First-principles data

According to HSE06 hybrid DFT, YCaSbO in No. 129 has a theoretical band gap E_g of 0.00 eV.
At the r2SCAN+U level, MnAgHF6 in No. 1 shows a volume per atom of 12.4 A^3/atom.
According to r2SCAN shifted to the HSE06 gap, Ag2SrRb2H6 in No. 166 has a n_⊥c (λ = 589 nm) of 1.97 and a n (E ∥ c, λ = 589 nm) of 1.94.
According to r2SCAN meta-GGA, Pd2NiSe4 in No. 12 has a width of the photon-energy range with hyperbolic dispersion of 0.00 eV and a ⟨ε_2^inter⟩ (800–2500 nm) of 58.
According to r2SCAN meta-GGA, TiLi4O4 in No. 63 has a compression modulus of 86 GPa.
According to r2SCAN meta-GGA, VNbSi in No. 62 has a V_zz(Nb) of 1.91 ×10²¹ V/m², a niobium electric field gradient (EFG) asymmetry parameter of 0.19, a modulus of the niobium nuclear quadrupole coupling e²Qq/h of 14.8 MHz, a highest zero-field quadrupole resonance frequency of the Nb nuclei of 2.46 MHz, a V_zz(V) of -2.86 ×10²¹ V/m² and a vanadium electric field gradient (EFG) asymmetry parameter of 0.13.
At the r2SCAN meta-GGA level, LaBaLiTeO6 in No. 216 shows a valence-band separation E_v1 − E_v2 of 0.00 eV.
At the r2SCAN+rVV10 level, Cs2RuBr6 in Fm-3m shows an electron density-of-states effective mass of 4.2 mₑ, an effective DOS N_c (T = 300 K) of 2.2e+20 cm^-3, an E(next same-spin CB) − E(lowest CB) of 0.02 eV, a m_h of 4.8 mₑ, a hole DOS effective mass of 4.8 mₑ and an effective density of states in the valence band at 300 K of 2.6e+20 cm^-3.
According to r2SCAN+rVV10, Na2LiPSe4 in I-4 has a formation energy relative to the convex hull of 21 meV per atom, a cohesion energy of 3.16 eV per atom and a crystallographic density D_x of 3.42 g cm⁻³.
According to r2SCAN+U, VHf2Sr3O9 in No. 12 has a mean Sr Bader volume of 16.4 Å3, a mean Hf Bader volume of 9.5 Å3, a mean V Bader volume of 6.8 Å3 and a mean O Bader volume of 13.4 Å3.
According to r2SCAN meta-GGA, BeCsF3 in No. 62 has a valence-band separation E_v1 − E_v2 of 0.00 eV.
According to r2SCAN+rVV10, YSb3 in No. 25 has a theoretical band gap E_g of 0.00 eV.
At the r2SCAN meta-GGA level, CoMoV2 in No. 123 shows an optical absorption per unit volume of a small spherical particle in water between 400 and 700 nm of 9.0 μm²/μm³ and an optical absorption per unit volume of a small spherical particle in water between 700 and 1350 nm of 2.6 μm²/μm³.
According to r2SCAN meta-GGA, CdBaP4O12 in No. 14 has a nearest-neighbour bond length d(P–O) of 1.47 angstrom, a nearest-neighbour bond length d(Cd–O) of 2.25 angstrom and a nearest-neighbour bond length d(Ba–O) of 2.69 angstrom.
At the r2SCAN meta-GGA level, GaZn6Au10 in No. 162 shows a per-atom electron population of the occupied Ga(4p) states of 2.9 and a centroid of the occupied Ga 4p PDOS (E_F = 0) of -3.68 eV.
At the HSE06 hybrid DFT level, MoSnScO6 in No. 102 shows a max. abs. magnetic moment per Mo atom (within atomic spheres) of 0.53 μB.